We ran r2SCAN+rVV10 on a Pca2_1 HfO2 (010) slab in vacuum (6 cation layers) (polar axis c, with 2 H2O taken up on each face per 26 Å² cell) (remark: not checked against measurements) and found that its effective coordination number in cation layer 1 (counted from the surface, mean of both faces) is 6.8, its effective coordination number in cation layer 2 (counted from the surface, mean of both faces) is 6.8 and its effective coordination number in cation layer 3 (counted from the surface, mean of both faces) is 6.8.

We ran PBEsol on rescaled r2SCAN geometries on an unsupported 1.33-nm-thick nanosheet with (100) faces, made of rhodium metal [Fm-3m] (7 atomic layers) and found that its density of states at the Fermi level is 1.28 states/(eV atom).

When gaseous TaS (name: tantalum monosulfide) is calculated with ωB97X-D3(BJ) (remark: a ground state's spin is unsure), the zero-point energy is 0.037 eV and the harmonic wavenumber is 593 cm-1.

When the reaction SiH3Cl(g) → SiH2Cl* + H* (dissociative adsorption) at neighbouring atoms of two dimers in one row (bare Ge and bare Ge) on clean Si(001) 2×1 (2.36 nm² cell) is calculated with transition-state theory on r2SCAN+rVV10 (remark: this method missed its lab check on barriers; a state with two lone dangling bonds may have a lower, spin-polarized form), the log10 of the rate of crossing the barrier in s⁻¹ (from the gas at 1 Torr, per free site, 400 °C) is 0.8, the log10 of the rate of crossing the barrier in s⁻¹ (from the gas at 1 Torr, per free site, 600 °C) is 1.1, the log10 of the rate of crossing the barrier in s⁻¹ (from the gas at 1 Torr, per free site, 800 °C) is 1.3, the log10 of the rate of crossing the barrier in s⁻¹ (from the gas at 1 Torr, per free site, 1000 °C) is 1.4, the log10 of the rate constant of crossing the barrier in s⁻¹ (from the adsorbed state, 400 °C) is 8.5 and the log10 of the rate constant of crossing the barrier in s⁻¹ (from the adsorbed state, 600 °C) is 9.2.

We ran RPBE//rev-vdW-DF2 on the reaction Al(CH3CH(CH2)CH3)3Cl* + Ni(tmeda)Cl* → Ni(CH3CH(CH2)CH3)(tmeda)Cl* + Al(CH3CH(CH2)CH3)2Cl* on Al/Ni-terminated NiAl(110) (tmeda: tetramethylethylenediamine) (remark: this method puts whole depositions too far uphill) and found that its reaction energy (each species adsorbed separately) is -0.07 eV.

When Si vacancy in RhSi [P213] is calculated with r2SCAN + dilute-defect thermodynamics (remark: not checked against measurements), the effective formation energy at low temperature (stoichiometric crystal) is 1.12 eV.

When the reaction HCl(g) → HCl(surface, split or whole) on α-quartz SiO2(0001) with 9.7 geminal silanols per nm², after adsorbing 4.2 HCl per nm² (1.44 nm² cell) is calculated with rev-vdW-DF2//r2SCAN+rVV10 (remark: not checked against measurements), the mean reaction energy (from zero up to this coverage) is -0.33 eV and the mean reaction energy (from 2.8 per nm² up to this coverage) is -0.39 eV.

When gaseous TaF4(SMe) (name: tetrafluoro(methanethiolato)tantalum) is calculated with ωB97X-D3(BJ), the shortest Ta-F distance (center to ligand) is 1.861 Å, the longest Ta-F distance (center to ligand) is 1.885 Å, the Ta-S distance is 2.342 Å, the smallest F-Ta-F angle is 91 degrees, the largest F-Ta-F angle is 176 degrees and the smallest F-Ta-S angle is 86 degrees.